Relaxed structures from a DFT study of interstitial Hf at the 90° Shockley partial in Si (Fd-3m)

They can include metastable forms and reference structures, such as a clean host or a free molecule. Learned potentials proposed many of the starting structures, and made any amorphous part.

The defect in the dipole's cell (HfSi576), relaxed in r2SCAN:
577
Lattice="18.8602 -18.9094 0.0129 21.0645 18.9094 -0.0214 0 0 15.3992" pbc="T T T"
Si 19.661 -16.148 0.03
Si 21.845 -15.345 0.026
Si 15.075 -12.994 0.025
Si 21.746 -12.988 0.017
Si 17.297 -12.201 0.023
Si 23.93 -12.159 0.014
Si 10.541 -9.852 0.033
Si 17.263 -9.836 0.017
Si 23.902 -9.817 0.008
Si 12.783 -9.054 0.004
Si 19.488 -9.051 0.013
Si 19.516 -6.691 0.012
Si 8.257 -5.886 0.014
Si 15.068 -5.897 0.008
Si 21.743 -5.9 0.007
Si 28.342 -5.928 0.017
Si 28.392 -3.581 0.024
Si 8.185 -3.513 0.002
Si 15.165 -3.53 0.005
Si 21.844 -3.541 0.007
Si 3.682 -2.76 0.025
Si 17.438 -2.755 0.004
Si 24.077 -2.75 -0.003
Si 17.736 -0.405 0.013
Si 19.973 0.402 -0.005
Si 34.502 0.387 -0.004
Si 7.346 2.789 0.003
Si 20.25 2.753 0.009
Si 13.747 2.895 0.016
Si 22.497 3.546 0.01
Si 15.955 3.608 0.005
Si 36.234 3.553 0.015
Si 29.351 5.837 0.024
Si 16.015 5.944 0.004
Si 22.61 5.905 0.006
Si 18.223 6.72 0
Si 24.854 6.679 0.011
Si 31.593 6.664 0.031
Si 24.887 9.046 0.006
Si 18.242 9.069 -0.002
Si 13.85 9.826 0.016
Si 27.124 9.825 0.014
Si 20.454 9.851 0
Si 13.826 12.159 0.042
Si 20.42 12.206 -0.001
Si 27.101 12.201 0.003
Si 16.018 12.948 -0.014
Si 22.63 12.993 -0.001
Si 22.538 15.351 -0.002
Si 18.104 16.137 -0.005
Si 30.608 -2.845 0.13
Si 3.372 -0.399 0.093
Si 1.118 0.401 0.053
Si 7.634 0.425 0.076
Si 34.017 2.722 0.053
Si 29.307 3.442 0.051
Si 13.351 0.613 0.263
Si 31.179 -0.614 0.676
Si 11.139 0.614 1.257
Si 33.343 -0.607 1.741
Si 11.72 -3.425 1.809
Si 10.583 2.866 1.76
Si 16.334 -16.146 1.948
Si 18.535 -15.344 1.95
Si 18.428 -12.988 1.944
Si 25.029 -12.96 1.924
Si 13.896 -12.255 1.947
Si 20.635 -12.197 1.939
Si 13.892 -9.863 1.936
Si 20.599 -9.841 1.934
Si 27.187 -9.82 1.904
Si 16.132 -9.063 1.943
Si 29.405 -9.098 1.921
Si 22.806 -9.041 1.934
Si 29.399 -6.78 1.924
Si 16.164 -6.687 1.943
Si 22.831 -6.691 1.93
Si 9.432 -6.632 1.939
Si 18.41 -5.907 1.938
Si 25.046 -5.909 1.92
Si 11.686 -5.824 1.874
Si 25.133 -3.557 1.919
Si 18.512 -3.543 1.94
Si 33.754 -2.898 1.932
Si 27.35 -2.786 1.944
Si 14.057 -2.7 1.91
Si 20.761 -2.749 1.928
Si 21.034 -0.397 1.917
Si 27.578 -0.428 1.862
Si 23.301 0.395 1.87
Si 37.723 0.403 1.923
Si 23.61 2.744 1.922
Si 4.089 2.759 1.939
Si 16.965 2.76 1.938
Si 25.902 3.495 1.923
Si 6.238 3.607 1.907
Si 19.188 3.554 1.937
Si 12.716 3.729 1.921
Si 32.717 5.805 1.939
Si 19.291 5.912 1.931
Si 25.979 5.871 1.927
Si 12.737 6.037 1.928
Si 14.951 6.738 1.93
Si 21.517 6.7 1.932
Si 8.345 6.767 1.861
Si 28.262 9.033 1.94
Si 14.955 9.064 1.936
Si 21.551 9.06 1.93
Si 23.777 9.846 1.931
Si 17.151 9.854 1.927
Si 17.115 12.197 1.926
Si 23.752 12.21 1.929
Si 19.308 12.991 1.924
Si 25.978 13.004 1.931
Si 19.211 15.341 1.921
Si 21.398 16.142 1.92
Si 21.093 18.502 1.932
Si 9.425 -9.032 1.957
Si 31.592 -6.017 2.002
Si 4.834 -3.538 1.954
Si 7.059 -2.71 1.962
Si 14.532 -0.372 2.011
Si 4.492 0.412 2.014
Si 16.748 0.404 1.962
Si 30.377 2.647 2.019
Si 32.726 3.391 1.954
Si 28.238 6.636 1.963
Si 31.58 -3.695 2.059
Si 6.802 -0.343 2.115
Si 29.77 0.345 2.241
Si 11.237 -0.344 3.465
Si 34.29 0.343 3.708
Si 9.475 3.682 3.696
Si 26.087 -9.073 3.835
Si 26.086 -6.746 3.844
Si 12.792 -6.633 3.829
Si 28.301 -6.047 3.843
Si 28.322 -3.742 3.844
Si 21.84 -3.549 3.847
Si 24.064 -2.758 3.838
Si 10.66 -2.651 3.758
Si 24.292 -0.403 3.822
Si 36.588 -0.412 3.796
Si 26.512 0.366 3.776
Si 33.997 2.704 3.839
Si 13.686 2.784 3.829
Si 36.219 3.534 3.84
Si 9.453 6.006 3.763
Si 11.644 6.771 3.849
Si 22.515 15.343 3.848
Si 18.106 16.147 3.843
Si 19.66 -16.148 3.872
Si 21.843 -15.344 3.871
Si 15.07 -13.01 3.864
Si 21.738 -12.994 3.864
Si 17.292 -12.213 3.866
Si 23.929 -12.196 3.858
Si 10.546 -9.868 3.872
Si 23.889 -9.853 3.854
Si 17.264 -9.849 3.862
Si 19.488 -9.06 3.859
Si 12.776 -9.032 3.853
Si 19.518 -6.701 3.856
Si 15.053 -5.87 3.867
Si 21.741 -5.904 3.853
Si 8.322 -5.807 3.875
Si 34.813 -3.609 3.886
Si 15.126 -3.493 3.872
Si 8.312 -3.392 3.861
Si 3.654 -2.769 3.87
Si 17.419 -2.741 3.868
Si 3.335 -0.408 3.878
Si 17.721 -0.391 3.925
Si 1.099 0.401 3.862
Si 13.433 0.426 3.903
Si 19.992 0.4 3.878
Si 26.98 2.697 3.877
Si 20.269 2.753 3.858
Si 7.304 2.89 3.859
Si 22.521 3.542 3.851
Si 15.901 3.558 3.859
Si 29.352 5.829 3.911
Si 15.991 5.911 3.859
Si 22.624 5.906 3.853
Si 31.606 6.639 3.87
Si 18.204 6.699 3.856
Si 24.871 6.682 3.852
Si 11.638 9.09 3.853
Si 18.23 9.052 3.856
Si 24.907 9.059 3.851
Si 13.857 9.81 3.866
Si 20.441 9.843 3.855
Si 27.148 9.857 3.861
Si 13.842 12.129 3.889
Si 20.407 12.199 3.853
Si 27.145 12.249 3.852
Si 16.016 12.96 3.862
Si 22.616 12.987 3.851
Si 30.46 -2.887 3.978
Si 29.311 3.435 3.962
Si 7.714 0.601 4.127
Si 29.884 -0.633 4.399
Si 9.915 0.607 5.128
Si 27.712 -0.623 5.508
Si 10.45 2.852 5.63
Si 11.71 -3.438 5.743
Si 27.282 -2.903 5.743
Si 33.428 -0.415 5.716
Si 37.684 0.392 5.736
Si 8.358 6.745 5.712
Si 16.317 -16.157 5.785
Si 18.522 -15.358 5.791
Si 18.417 -13 5.793
Si 25.025 -12.947 5.796
Si 13.944 -12.208 5.79
Si 20.625 -12.209 5.79
Si 20.586 -9.854 5.787
Si 13.917 -9.833 5.776
Si 27.192 -9.833 5.756
Si 9.432 -9.061 5.805
Si 22.793 -9.062 5.778
Si 29.397 -9.07 5.787
Si 16.151 -9.049 5.785
Si 9.435 -6.655 5.796
Si 16.18 -6.682 5.781
Si 22.811 -6.715 5.778
Si 29.39 -6.75 5.79
Si 31.599 -6.019 5.815
Si 18.424 -5.905 5.781
Si 25.02 -5.947 5.768
Si 11.681 -5.837 5.77
Si 31.573 -3.704 5.846
Si 4.82 -3.554 5.784
Si 25.076 -3.61 5.764
Si 18.531 -3.546 5.779
Si 33.688 -2.78 5.778
Si 7.029 -2.711 5.775
Si 14.017 -2.697 5.821
Si 20.781 -2.75 5.778
Si 21.068 -0.4 5.793
Si 4.327 0.407 5.824
Si 16.588 0.409 5.848
Si 23.311 0.401 5.777
Si 30.644 2.685 5.842
Si 4.088 2.771 5.784
Si 16.953 2.752 5.785
Si 23.602 2.751 5.785
Si 19.186 3.544 5.779
Si 25.879 3.521 5.788
Si 32.87 3.515 5.792
Si 6.243 3.628 5.801
Si 12.661 3.587 5.756
Si 12.704 5.932 5.762
Si 19.291 5.904 5.779
Si 25.973 5.888 5.785
Si 32.787 5.882 5.787
Si 14.915 6.703 5.784
Si 21.519 6.691 5.777
Si 28.23 6.658 5.813
Si 14.933 9.043 5.797
Si 28.258 9.044 5.792
Si 21.551 9.052 5.776
Si 17.136 9.838 5.783
Si 23.777 9.835 5.776
Si 17.105 12.184 5.788
Si 23.748 12.199 5.772
Si 19.297 12.995 5.776
Si 25.97 12.991 5.774
Si 19.206 15.35 5.776
Si 21.397 16.148 5.775
Si 21.096 18.51 5.763
Si 6.534 -0.376 5.885
Si 14.265 -0.335 5.949
Si 31.218 0.374 5.96
Si 9.818 -0.375 7.312
Si 26.806 0.314 7.544
Si 10.408 -2.684 7.6
Si 24.47 -0.414 7.643
Si 9.468 3.677 7.588
Si 9.443 6 7.641
Si 19.655 -16.15 7.717
Si 21.84 -15.35 7.719
Si 15.08 -12.996 7.719
Si 21.74 -12.995 7.715
Si 17.299 -12.201 7.72
Si 23.923 -12.168 7.712
Si 10.555 -9.888 7.734
Si 17.264 -9.837 7.716
Si 23.891 -9.829 7.707
Si 12.786 -9.063 7.706
Si 19.489 -9.052 7.713
Si 26.096 -9.054 7.682
Si 12.814 -6.675 7.681
Si 19.519 -6.691 7.712
Si 26.105 -6.721 7.693
Si 28.311 -5.967 7.711
Si 8.259 -5.888 7.716
Si 15.069 -5.9 7.708
Si 21.746 -5.901 7.706
Si 28.329 -3.637 7.7
Si 34.762 -3.571 7.713
Si 8.186 -3.513 7.703
Si 15.167 -3.533 7.706
Si 21.852 -3.542 7.706
Si 3.682 -2.759 7.723
Si 17.441 -2.757 7.705
Si 24.089 -2.755 7.695
Si 17.74 -0.407 7.713
Si 36.673 -0.411 7.685
Si 1.103 0.399 7.732
Si 19.979 0.399 7.696
Si 34.448 0.371 7.659
Si 20.257 2.75 7.706
Si 27.036 2.676 7.672
Si 34.055 2.702 7.696
Si 7.345 2.79 7.703
Si 13.745 2.896 7.717
Si 29.351 3.42 7.71
Si 22.507 3.544 7.706
Si 15.953 3.609 7.707
Si 36.25 3.555 7.692
Si 29.371 5.819 7.723
Si 16.013 5.945 7.708
Si 22.614 5.903 7.705
Si 31.624 6.61 7.728
Si 11.647 6.745 7.681
Si 18.222 6.719 7.703
Si 24.859 6.677 7.708
Si 24.89 9.044 7.706
Si 11.641 9.067 7.687
Si 18.242 9.067 7.705
Si 13.845 9.838 7.72
Si 27.126 9.824 7.717
Si 20.452 9.854 7.7
Si 13.815 12.173 7.748
Si 20.418 12.21 7.698
Si 27.102 12.201 7.705
Si 15.997 12.99 7.702
Si 22.629 12.995 7.698
Si 22.538 15.353 7.695
Si 18.083 16.141 7.695
Si 30.526 -2.927 7.769
Si 3.363 -0.399 7.783
Si 7.634 0.427 7.774
Si 31.026 -0.679 8.019
Si 13.348 0.614 7.964
Si 11.137 0.617 8.957
Si 33.015 -0.447 9.332
Si 11.719 -3.428 9.508
Si 10.581 2.869 9.461
Si 16.352 -16.149 9.622
Si 18.545 -15.343 9.643
Si 18.43 -12.987 9.642
Si 25.027 -12.959 9.623
Si 13.895 -12.285 9.646
Si 20.636 -12.198 9.639
Si 13.889 -9.883 9.638
Si 20.598 -9.842 9.634
Si 27.186 -9.818 9.605
Si 16.129 -9.073 9.644
Si 29.404 -9.089 9.623
Si 9.43 -9.05 9.65
Si 22.805 -9.044 9.634
Si 29.394 -6.769 9.627
Si 16.163 -6.694 9.644
Si 22.831 -6.693 9.631
Si 9.434 -6.643 9.635
Si 18.411 -5.911 9.638
Si 25.045 -5.915 9.622
Si 11.686 -5.829 9.573
Si 25.135 -3.563 9.625
Si 18.516 -3.546 9.64
Si 20.768 -2.752 9.628
Si 27.355 -2.806 9.645
Si 14.056 -2.703 9.609
Si 33.664 -2.725 9.616
Si 27.635 -0.45 9.607
Si 21.049 -0.4 9.613
Si 23.326 0.387 9.563
Si 37.74 0.407 9.589
Si 23.62 2.737 9.617
Si 4.083 2.76 9.636
Si 16.965 2.757 9.635
Si 32.778 3.273 9.646
Si 25.914 3.487 9.613
Si 6.233 3.608 9.607
Si 19.19 3.551 9.632
Si 12.714 3.733 9.621
Si 19.293 5.907 9.628
Si 25.985 5.863 9.621
Si 12.735 6.04 9.629
Si 14.948 6.746 9.632
Si 21.518 6.7 9.628
Si 8.345 6.769 9.562
Si 28.266 9.021 9.639
Si 14.95 9.075 9.639
Si 21.552 9.06 9.627
Si 23.778 9.846 9.627
Si 17.146 9.863 9.627
Si 17.106 12.21 9.622
Si 23.753 12.211 9.626
Si 19.304 12.994 9.622
Si 25.978 13.006 9.629
Si 19.21 15.345 9.61
Si 21.399 16.143 9.616
Si 21.104 18.503 9.623
Si 31.579 -5.978 9.704
Si 31.541 -3.646 9.744
Si 4.835 -3.536 9.652
Si 7.059 -2.708 9.66
Si 14.529 -0.374 9.709
Si 4.487 0.413 9.706
Si 16.745 0.402 9.659
Si 30.339 2.609 9.724
Si 32.724 5.731 9.664
Si 28.248 6.618 9.656
Si 6.799 -0.34 9.81
Si 29.909 0.212 9.846
Si 11.236 -0.343 11.164
Hf 32.032 1.03 11.347
Si 9.473 3.685 11.396
Si 26.089 -9.07 11.538
Si 26.088 -6.743 11.548
Si 12.79 -6.64 11.528
Si 34.779 -3.55 11.525
Si 24.072 -2.761 11.545
Si 10.659 -2.651 11.456
Si 24.3 -0.408 11.525
Si 36.72 -0.422 11.516
Si 26.524 0.361 11.487
Si 13.687 2.783 11.526
Si 22.52 3.541 11.542
Si 36.291 3.534 11.542
Si 22.624 5.905 11.546
Si 9.453 6.01 11.464
Si 24.871 6.682 11.543
Si 11.645 6.778 11.55
Si 18.232 9.049 11.546
Si 24.907 9.058 11.546
Si 20.409 12.199 11.547
Si 27.145 12.248 11.548
Si 16.005 13.002 11.541
Si 22.618 12.986 11.548
Si 22.519 15.343 11.543
Si 18.107 16.129 11.54
Si 19.657 -16.146 11.574
Si 21.842 -15.342 11.573
Si 15.076 -13.011 11.568
Si 21.739 -12.992 11.565
Si 17.299 -12.214 11.568
Si 23.93 -12.194 11.558
Si 10.543 -9.884 11.569
Si 23.89 -9.851 11.556
Si 17.264 -9.85 11.564
Si 19.489 -9.061 11.56
Si 12.773 -9.043 11.551
Si 19.519 -6.701 11.558
Si 28.302 -6.043 11.553
Si 15.051 -5.875 11.565
Si 21.743 -5.904 11.555
Si 8.321 -5.808 11.568
Si 28.317 -3.737 11.562
Si 15.125 -3.496 11.57
Si 21.845 -3.549 11.551
Si 8.311 -3.392 11.557
Si 3.656 -2.767 11.567
Si 17.418 -2.744 11.565
Si 3.341 -0.406 11.575
Si 17.719 -0.394 11.618
Si 1.109 0.404 11.555
Si 13.432 0.425 11.601
Si 19.989 0.398 11.567
Si 34.498 0.356 11.559
Si 26.948 2.691 11.588
Si 20.268 2.75 11.552
Si 7.301 2.893 11.558
Si 15.902 3.557 11.555
Si 29.35 5.803 11.61
Si 15.992 5.91 11.555
Si 31.602 6.616 11.57
Si 18.205 6.697 11.551
Si 11.639 9.099 11.554
Si 13.854 9.834 11.567
Si 20.442 9.843 11.551
Si 27.148 9.854 11.554
Si 13.834 12.161 11.588
Si 30.449 -2.875 11.703
Si 34.063 2.786 11.682
Si 29.276 3.39 11.669
Si 7.71 0.602 11.826
Si 29.866 -0.641 12.234
Si 9.913 0.607 12.827
Si 27.692 -0.59 13.262
Si 10.451 2.852 13.328
Si 11.709 -3.438 13.44
Si 8.361 6.75 13.414
Si 16.332 -16.156 13.512
Si 18.533 -15.352 13.504
Si 18.423 -12.995 13.498
Si 25.028 -12.944 13.497
Si 13.943 -12.21 13.493
Si 20.631 -12.204 13.492
Si 13.915 -9.834 13.476
Si 20.591 -9.849 13.488
Si 27.197 -9.826 13.458
Si 9.426 -9.054 13.495
Si 22.798 -9.056 13.48
Si 29.402 -9.061 13.49
Si 16.15 -9.049 13.486
Si 9.431 -6.652 13.489
Si 16.178 -6.682 13.48
Si 22.818 -6.708 13.481
Si 29.4 -6.739 13.497
Si 31.604 -5.99 13.53
Si 18.422 -5.906 13.481
Si 25.029 -5.936 13.473
Si 11.679 -5.837 13.466
Si 4.819 -3.554 13.483
Si 25.091 -3.598 13.477
Si 18.527 -3.548 13.478
Si 27.304 -2.883 13.467
Si 20.775 -2.751 13.476
Si 33.72 -2.781 13.469
Si 7.029 -2.711 13.474
Si 14.016 -2.697 13.518
Si 21.052 -0.401 13.485
Si 33.488 -0.422 13.492
Si 4.326 0.407 13.526
Si 16.588 0.408 13.543
Si 23.287 0.403 13.463
Si 37.757 0.404 13.459
Si 4.087 2.772 13.486
Si 16.954 2.751 13.482
Si 23.581 2.752 13.484
Si 19.187 3.544 13.475
Si 25.847 3.528 13.488
Si 6.243 3.63 13.502
Si 12.663 3.586 13.453
Si 32.854 3.562 13.547
Si 12.705 5.932 13.459
Si 19.291 5.904 13.474
Si 25.961 5.892 13.482
Si 32.77 5.921 13.514
Si 14.916 6.703 13.479
Si 21.52 6.691 13.473
Si 28.22 6.653 13.505
Si 14.935 9.044 13.487
Si 28.255 9.041 13.485
Si 21.551 9.051 13.473
Si 17.138 9.837 13.467
Si 23.778 9.833 13.473
Si 17.108 12.185 13.456
Si 23.749 12.198 13.47
Si 19.303 12.988 13.473
Si 25.971 12.991 13.471
Si 19.214 15.343 13.472
Si 21.406 16.145 13.472
Si 21.145 18.511 13.475
Si 31.587 -3.663 13.57
Si 6.533 -0.375 13.585
Si 14.265 -0.335 13.646
Si 30.615 2.705 13.595
Si 31.191 0.368 13.885
Si 9.817 -0.375 15.011
Si 26.72 0.34 15.246
Si 10.408 -2.684 15.298
Si 24.416 -0.404 15.339
Si 9.47 3.675 15.287
Si 9.445 5.998 15.34
Si 26.109 -9.035 15.382
Si 12.813 -6.669 15.378
Si 26.129 -6.695 15.396
Si 34.807 -3.626 15.38
Si 36.717 -0.409 15.38
Si 26.996 2.695 15.371
Si 11.648 6.74 15.38
Si 11.645 9.062 15.385
